First-principles data

r²SCAN+U+rVV10 gives KFe₂I₈ (C2/m, no. 12) an absolute local spin moment on Fe including SOC of 3.75 μB.
r²SCAN+rVV10 gives Cs₂PaI₅F (I4mm, no. 107) an absolute local spin moment on Pa including SOC of 0.71 μB.